First-principles data

compound; space group; system; functional; result
Sr2PbZrO6; Fm-3m; -; HSE06@PBE; theoretical energy gap 4.38 eV
monoclinic scandium tantalate; P21/c; -; SevenNet-0 (machine-learned potential); "VRH shear modulus G 68.21 GPa; VRH Young's modulus 179.9 GPa; ν (Hill average) 0.319; longitudinal sound velocity vl (polycrystalline) 6.199 km/s; speed of sound (shear waves, polycrystal) 3.197 km/s; Debye temperature from elastic constants 465.2 K"
CaTaNb2O6; Amm2; -1.5% biaxial strain in the (100) plane; CHGNet 0.3.0 (machine-learned potential); "elastic strain energy 6.984 meV per atom; mean biaxial stress (tension positive) -5.728 GPa"
GeSi2N4; P21/m; -1% biaxial strain in the (001) plane; GFN1-xTB (tight binding); CBM effective mass 0.93 m₀